{"formula": "(101)-oriented tetragonal Ti4WGe3 surface", "sg": "No. 140", "case": "d_slab = 9.0 Å", "xc": "GGA-PBEsol", "D(E) averaged from about 0.2 eV below to about 0.2 eV above EF [states/eV per atom]": 0.974}
{"formula": "ZrTi3Nb3", "case": "(001) film, about 15 Å thick (on the ordered crystal's own axes), with Hf for the outermost Zr", "xc": "HSE12s", "D(E) averaged from about 0.2 eV below to about 0.2 eV above EF [states/eV per atom]": 1.132}
{"formula": "(001)-oriented orthorhombic TiTaMo2 surface", "sg": "No. 63", "case": "d_slab = 6.7 Å", "xc": "r²SCAN", "D(E) averaged from about 0.2 eV below to about 0.2 eV above EF [states/eV per atom]": 0.977}
{"formula": "(110)-oriented cubic TaCoNiAl surface", "sg": "No. 216", "case": "d_slab = 8.3 Å", "xc": "HSE", "D(E) averaged from about 0.2 eV below to about 0.2 eV above EF [states/eV per atom]": 0.527}
{"formula": "(101)-oriented tetragonal MgTiAu4 surface", "sg": "No. 123", "case": "d_slab = 12.7 Å", "xc": "HSE", "D(E) averaged from about 0.2 eV below to about 0.2 eV above EF [states/eV per atom]": 0.452}
{"formula": "orthorhombic LaYNi2Ge4", "sg": "No. 38", "xc": "r²SCAN", "D(E) averaged from about 0.2 eV below to about 0.2 eV above EF [states/eV per atom]": 0.413}
{"formula": "Ni7Al", "sg": "I4/mmm", "case": "(100) surface, 7.0 Å film", "xc": "HSE", "remark": "doubtful: the cells may be in different spin or electronic states, so their differences needn't come from the stated change", "D(E) averaged from about 0.2 eV below to about 0.2 eV above EF [states/eV per atom]": 0.247, "DOS spin polarization near EF [%]": 2.34, "maximum site-projected spin moment [μB]": 0.931}
{"formula": "trigonal Ag5Cu4", "sg": "No. 164", "xc": "r²SCAN", "D(E) averaged from about 0.2 eV below to about 0.2 eV above EF [states/eV per atom]": 0.267}
{"formula": "FePt2Ni", "sg": "I-4m2", "case": "(100) surface, 7.4 Å film", "xc": "r2SCAN+rVV10", "D(E) averaged from about 0.2 eV below to about 0.2 eV above EF [states/eV per atom]": 0.857, "DOS spin polarization near EF [%]": -51.81, "maximum site-projected spin moment [μB]": 3.457}
{"formula": "(001)-oriented tetragonal Sc3Mo4 surface", "sg": "No. 139", "case": "d_slab = 12.6 Å", "xc": "HISS", "D(E) averaged from about 0.2 eV below to about 0.2 eV above EF [states/eV per atom]": 0.620}
{"formula": "L12 ytterbium trialuminide", "xc": "GGA-PBEsol", "D(E) averaged from about 0.2 eV below to about 0.2 eV above EF [states/eV per atom]": 0.669, "mean magnitude of the group velocity on the Fermi surface [10⁵ m/s]": 3.679}
{"formula": "(0001)-oriented rhombohedral Ca4Ag2Ga surface", "sg": "No. 166", "case": "d_slab = 8.3 Å", "xc": "optPBE-vdW", "D(E) averaged from about 0.2 eV below to about 0.2 eV above EF [states/eV per atom]": 0.711}
{"formula": "Ti4CSb2", "case": "film with its surfaces parallel to the (001) planes, film thickness ~14 Å, plane indexed on the ordered lattice, Hf replacing the outermost Ti atoms", "xc": "r²SCAN", "D(E) averaged from about 0.2 eV below to about 0.2 eV above EF [states/eV per atom]": 0.628}
{"formula": "MgZrNi2", "case": "(110) film, about 9 Å thick, with Al for the outermost Mg", "xc": "r²SCAN", "D(E) averaged from about 0.2 eV below to about 0.2 eV above EF [states/eV per atom]": 0.640}
{"formula": "(100)-oriented triclinic W2Mo13 surface", "sg": "No. 2", "case": "d_slab = 10.2 Å", "xc": "r²SCAN", "D(E) averaged from about 0.2 eV below to about 0.2 eV above EF [states/eV per atom]": 0.708}
{"formula": "HfPt2", "case": "film with its surfaces parallel to the (101) planes, ~13 Å slab cut parallel to the {301} planes of the tetragonal parent structure", "xc": "GGA-PBEsol", "D(E) averaged from about 0.2 eV below to about 0.2 eV above EF [states/eV per atom]": 0.462}